compound	space group	case	theory	remark	result
Cl at the Σ17 (410)[001] symmetric tilt grain boundary in fcc Cu	-	one solute atom per 0.79 nm²	GGA-PBEsol	only its sign in r2SCAN was checked against measurements	Rice-Wang change in work of separation per solute atom, solute left in its as-cleaved position (negative if embrittling) -2.73 eV
BaAl2Si2	I4/mmm	r2SCAN structure	r2SCAN + Boltzmann transport with a constant mean free path	not checked against measurements	transverse orbital magnetoresistance Δρ/ρ at Bλ = 100 T nm (averaged over three axes) 2.1 %; transverse orbital magnetoresistance Δρ/ρ at Bλ = 1000 T nm (averaged over three axes) 63 %; orbital magnetoresistance with field parallel to current (average of three axes, B times mean free path = 100 T nm) 0.28 %; orbital magnetoresistance with field parallel to current (average of three axes, B times mean free path = 1000 T nm) 4.9 %
amorphous SiO2 surface with an OH density of 4.1 nm⁻²	-	reaction O-H* + Ru(chd)(CO)3 → O-Ru(CO)3(chd·H)* (Ru(chd)(CO)3 = tricarbonyl(1,3-cyclohexadiene)ruthenium) at a full inhibitor layer of butylphosphonic acid (bound by BuPO3H2 + OH* → PC4H10O3* + H2O; 3.4 per nm²), less one molecule per cell,, 1.45 nm² cell, gas at 10 Pa	transition-state theory on optB88-vdW//r2SCAN+rVV10	not checked against measurements; one patch of a glass that a learned potential made; the slab has a lower form; with estimated vibrations	log10 of the rate constant from the adsorbed state in s⁻¹ at 250 °C -11.4
two-atom system of uncharged Be and K in free space	-	lowest electronic state found	scalar-relativistic r2SCAN	-	ΔE from the lowest to the next-lowest electronic configuration found at R = 2.4 Å 0.15 eV; ΔE from the lowest to the next-lowest electronic configuration found at R = 2.6 Å 0.08 eV; ΔE from the lowest to the next-lowest electronic configuration found at R = 2.8 Å 0.27 eV; ΔE from the lowest to the next-lowest electronic configuration found at R = 3 Å 0.43 eV
adsorbed CCN on Al-terminated Al3Ti(110)	-	-	rev-vdW-DF2	-	shortest C–Al bond length between adsorbate and surface 2.01 Å; shortest C–Ti bond length between adsorbate and surface 2.32 Å; shortest N–Al bond length between adsorbate and surface 1.97 Å; shortest N–Ti bond length between adsorbate and surface 2.49 Å; C–C bond length in the adsorbate 1.29 Å; d(C–N) in the adsorbate 1.27 Å
NiZnSb	F-43m	-	GGA-PBEsol	not checked against measurements	λ_ep 0.307; λ_tr 0.306; logarithmic average phonon frequency ω_log 14.1 meV
bare NiSi(010), in the setting Pnma, whose b is the shortest axis	-	Cl atom (bonded to B, and to Ni of the surface) of intact adsorbed BCl3, coverage 0.89 per nm²	RPBE ΔSCF on r2SCAN+rVV10 geometries	its lab check passed, but had no case like this; the thin slab distorts; the surface is metastable, as it has a lower form; at best metastable, as a reacted form is lower	Fermi-referenced Cl 2p3/2 XPS binding energy calibrated to a single measured peak 199.26 eV
(100) facet of HfF4	-	reaction Hf* + 4 F* + 4 HBr(g) → Hf vacancy + HfBr4(g) + 4 HF(g) at a top Hf atom (originally bonded to 6 F), 1.52 nm² cell	rev-vdW-DF2//r2SCAN+rVV10	r2SCAN+rVV10 missed its lab check on which materials etch	overall reaction energy per atom removed 3.56 eV
fcc Ir(111) with 7.8 N atoms per nm², deposited at random and annealed	-	mean of 2 samples, 102 Å² surface cell	PBEsol + SOC + Boltzmann transport	the same calculation in r2SCAN missed its lab check	complement of the specularity parameter, 1 - p (0 for specular scattering) 0.855; surface-scattering contribution to the resistivity–thickness product per surface, thick-film limit 5.33 μΩ cm nm
Cu2O(100) with bridging OH at an areal density of 5.6/nm², standing in for copper's native oxide	-	tetrakis(ethylmethylamido)hafnium adsorbed, 1.43 nm² cell, gas at 10 Pa	transition-state theory on r2SCAN+rVV10	not checked against measurements	log10(equilibrium coverage) of the molecularly adsorbed species at 250 °C, as a fraction of sites and with reactions neglected -3.9
clean Mo(110) vs. a-Si3N4, σ(NH2) = 4.3 nm⁻², σ(NH) = 4.3 nm⁻²	-	initial uptake of MoCl5 after the inhibitor trichloro(propyl)silane (100 Pa; a full layer wherever it stays), precursor at 10 Pa	transition-state theory on optB88-vdW//r2SCAN+rVV10 (no better than guessing on published processes)	r2SCAN+rVV10 missed its lab check on sticking probabilities; first steps on ideal surfaces, not a film's selectivity; one patch of a glass that a learned potential made; the slab has a lower form; this approach missed its lab check on selectivity; uptake on Mo(110) is rough; uptake on Si3N4 is rough	log10 uptake rate on Mo(110) minus log10 uptake rate on Si3N4 at 400 °C 11.7
amorphous-phase InGaZnO4	-	O atom (bonded to 1 In, 1 Ga and 2 Zn at 1.84 to 2.27 Å), defect-free, quenched sample 2	r2SCAN with semicore states	such values missed their lab check; a learned potential made the glass	oxygen-17 quadrupolar coupling C_Q -3.08 MHz
amorphous SiBCN with 8 at.% H (Si28B24N54C8H10 model)	-	reaction B-C + HF → B-F + H-C of one molecule with one B-C bond, lowest found in a search over such bonds	r2SCAN+rVV10	barely checked against measurements; the glass is a bond-switching model; this glass's gap and easiest reactions may be those of defects; probably about 0.2 eV too low, to judge by coupled cluster on molecules; the molecule may have easier ways to react	TS energy (relative to the isolated molecule and bare glass) 0.05 eV
amorphous In-Zn oxide (In:Zn = 1:5)	-	O atom (bonded to 2 In and 2 Zn at 1.96 to 2.30 Å), defect-free, quenched sample 2	HSE06 on r2SCAN geometries	such values missed their lab check; a learned potential made the glass	oxygen-17 quadrupolar coupling C_Q 1.78 MHz
hydroxylated m-ZrO2(-111) surface (4.5 bridging OH/nm²)	-	reaction MoCp2H2 → MoH(C5H5)2* + H* (MoCp2H2 = bis(cyclopentadienyl)dihydridomolybdenum), 1.33 nm² cell, gas at 10 Pa	transition-state theory on optB88-vdW//r2SCAN+rVV10	r2SCAN+rVV10 missed its lab check on sticking probabilities; includes a rearrangement of the surface; with estimated vibrations	log10 of the rate constant from the adsorbed state in s⁻¹ at 250 °C -8.4
Gd,Nb-codoped polar orthorhombic ZrO2 (Pca2₁) with 6.25% Gd and 6.25% Nb on the cation sites	-	stress-free, one quasi-random Zr28Gd2Nb2O64 cell	r²SCAN	-	average clamped static dielectric constant 27.4; static dielectric constant along the long a axis at fixed strain 22.7; static relative permittivity ε_r along the b axis at constant strain 29.8; κ along the polar axis c (static, fixed strain) 29.6
zinc telluride (ZnTe)	-	Al interstitial defect (Al_i)	HSE	a lower state may be missing; the guest may have taken a host atom's site; spin-orbit coupling matters here, and is left out; a charge may not be stable; this method missed its lab check	transition level ε(1+/1-) measured from the VBM 2.28 eV; transition level ε(1+/1-) measured down from the CBM 0.04 eV
CH3NHCH adsorbed on the Mo (110) facet	-	-	rev-vdW-DF2	this method missed its lab check	formation energy relative to CH4(g), NH3(g) and H2(g) 0.95 eV
step in which adsorbed ScBr3 and adsorbed H react to give adsorbed ScBr2 and adsorbed HBr on Al/Sc-terminated Al3Sc(111)	-	-	RPBE//rev-vdW-DF2	this method puts whole depositions too far uphill	reaction energy with each species adsorbed separately 2.36 eV
hydroxylated monoclinic HfO2(-111) surface (2.3 terminal OH/nm², 2.3 bridging OH/nm²)	-	N atom (bonded to 2 C and Zr, and to Hf of the surface; one of 2 alike) of intact adsorbed Zr(NMe2)4, coverage 0.76 per nm²	r2SCAN ΔSCF on r2SCAN+rVV10 geometries	its lab check passed, but had no case like this; at best metastable, as a reacted form is lower	N 1s BE (vs. E_vac of the adsorbate-free surface, one-point calibration to experiment) 402.75 eV
amorphous InGaZnO_x (In/Ga/Zn molar ratio 1/2/1)	-	In atom (neighbours O at 2.07, 2.08, 2.36, 2.39 and 2.39 Å; nearest metal Ga at 3.05 Å; 2.01 Å from the defect) at an O vacancy (charge +1; the missing O was bonded to 1 In and 2 Ga; nearest metals Ga at 1.7 Å, In at 2.0 Å, Ga at 2.4 Å, Zn at 2.7 Å and Ga at 3.6 Å)	LAK on r2SCAN geometries	not checked against measurements; a learned potential made the glass; the isotropic part lacks core polarization; this form is never the stable one in HSE06	¹¹⁵In isotropic hyperfine coupling constant 1097 MHz; principal hyperfine parameter A_ii of ¹¹⁵In (smallest in magnitude) 1045 MHz; intermediate-magnitude principal value of the ¹¹⁵In hyperfine tensor 1049 MHz; ¹¹⁵In hyperfine coupling tensor principal component (largest in magnitude) 1198 MHz
manganese impurity at the (11-23)[1-100] symmetric tilt boundary in hexagonal close-packed ruthenium	-	substituting for Ru 1.7 Å from the boundary plane, one solute atom per 0.83 nm²	r²SCAN	this method missed its lab check	E_seg relative to a substitutional site in bulk Ru (negative if bound) -0.31 eV
gaseous GeH(OMe)2	-	name: hydridodimethoxogermanium	ωB97M-V//ωB97X-D3(BJ)	-	energy change of the cation on relaxation from the neutral geometry -1.20 eV; anion energy change on optimisation from the neutral molecule's geometry -0.91 eV
gaseous Si(CF3)F	-	name: fluoro(trifluoromethyl)silicon	B2GP-PLYP-D3(BJ)//ωB97X-D3(BJ)	not checked against measurements	IE_v 10.27 eV; adiabatic ionization energy 9.70 eV; vertical electron affinity 1.18 eV; vertical detachment energy of the anion 1.54 eV
zirconium disilicide (ZrSi2)	Cmcm	missing Si atom (v_Si)	PBEsol + transition-state theory with r2SCAN vibrations	the same calculation in r2SCAN missed its lab check on diffusion in compounds	log₁₀ of the defect's own diffusivity parallel to a (cm²/s, not multiplied by defect concentration) at 300 °C -11.8
Cl-covered NiAl(110) at a coverage of 17.3 Cl atoms/nm², starting from the clean surface	-	reaction 1/2 Cl2(g) → Cl(surface), 0.92 nm² cell	rev-vdW-DF2//r2SCAN+rVV10	r2SCAN+rVV10 missed its lab check; a rebuilt layer, which a real surface needn't reach	coverage-averaged reaction energy, 0 → this coverage -1.79 eV; average reaction energy from 13.0 per nm² to this coverage -1.53 eV
the aqueous cleavage of the Si-Si bond of SiH2(OH)-SiH2BH3⁻ (a cluster model of boron-doped silicon) by HF	-	3 further explicit waters, etchant at 1 mol/L, associative path	ωB97M-V/SMD//B3LYP-D4	this method missed its lab check; the change with temperature is unreliable	Gibbs free energy barrier at 80 °C (largest rise from the reactants or any preceding minimum) 146.9 kJ mol⁻¹; log10 k (Eyring, per bond, k in s⁻¹, 80 °C, 1 M etchant) -8.9
F⁻ formation via the gas-phase ion-pair process SnF + e → F⁻ + Sn⁺ + e	-	-	PBE0-D3(BJ)//ωB97X-D3(BJ)	not checked against measurements	reaction threshold energy from thermochemistry at 0 K 8.75 eV
otherwise H-passivated (110) surface of Si	-	band of the Ge-H stretch of GeH bonded to Ge and two Si (one mode per cell) at the reacting site before the step Cl* + H* → HCl(g) (at two bonded surface atoms (Ge-Cl and Ge-H)), 1.3 nm² cell	GGA-PBEsol	not checked against measurements; rough, from few k-points	infrared intensity per cell, sum of the two in-plane polarizations 130 km/mol
gas-phase reaction AlH2(MeCp) → AlH2 + MeCp	-	-	a collision-limit estimate on PBE0-D3(BJ) with Lindemann falloff	not checked against measurements	decadic logarithm of the maximum rate coefficient in s⁻¹ at 300 °C in 100 Pa of N2 -10.6
aqueous [Ge(HO2)(OH)3(H2O)]	-	trigonal bipyramidal, singlet, ligand bound by 1 O, protonated at O; ligand, in any protonation state: peroxide	B3LYP-D4/C-PCM with no outer waters	-	d(Ge–O_ligand) 1.856 Å; min. bond length (Ge-OH) 1.781 Å; maximum Ge–O bond length to a hydroxide ligand 1.787 Å; Ge–O(water) bond distance 2.264 Å
a Si dangling bond (backed by two Si and one O) near the interface of HfSiO4 on Si(001)	-	0.6 Å into the Si from interface 2, the lower (001) face of Si against HfSiO4, total charge +1, reaction: Si-H + H on an anion → bare Si + H2	r²SCAN	one path at one site in one model; the reactants have a lower arrangement; only H's modes are counted; the same calculation in HSE06 missed its lab check	zero-point energy correction to the forward activation energy, with hydrogen -0.135 eV; forward-barrier shift from zero-point motion with deuterium -0.096 eV; ΔZPE of the reverse barrier with hydrogen 0.006 eV; change in reverse barrier height due to zero-point energy, D case 0.004 eV; ZPE correction to ΔE_rxn with ordinary hydrogen (protium) -0.141 eV; reaction ZPE change, products minus reactants, with D -0.100 eV